Simulation summary

| compound | symmetry | case | functional | remark | result |
|---|---|---|---|---|---|
| gallium mononitride | - | fluorine–oxygen defect pair (F_i–O_N), charge 0, Cs symmetry, local vibrational mode: the 3rd highest of 5, mainly a stretch of Ga-F, in a phonon gap | r2SCAN | its lab check passed, but had no case like this | harmonic ¹⁶O → ¹⁸O isotope shift for the defect O atom -0.8 cm-1 |
| hafnium dioxide | Pca21, #29 | vacancy–carbon defect pair (Va_O–C_O), charge -4, at a 3-fold site of O, C1 symmetry, local vibrational mode: the only one, mainly a stretch of Hf-C | r2SCAN | its lab check passed, but had no case like this | harmonic vibrational frequency shift on substituting ¹³C for the defect's ¹²C -27.5 cm-1 |
| zinc-blende GaAs | F-43m | O on As's site next to interstitial H, charge +2, Cs symmetry, local vibrational mode: the 4th highest of 5 | r2SCAN | - | deuterium isotopic shift Δν in the harmonic approximation (D substituted for the defect H) -6.5 cm-1; ν(H)/ν(D) (harmonic, H → D at the defect) 1.019; harmonic ¹⁶O → ¹⁸O isotope shift for the defect O atom -16.9 cm-1 |
| MgO | Fm-3m | B on Mg's site next to Na on Mg's site, charge -1, Cs symmetry, local vibrational mode: the 3rd highest of 3 | r2SCAN | its lab check passed, but had no case like this; may lie within the host's longitudinal optical band | change in harmonic wavenumber when the defect's boron-11 atom is replaced by boron-10 17.1 cm-1 |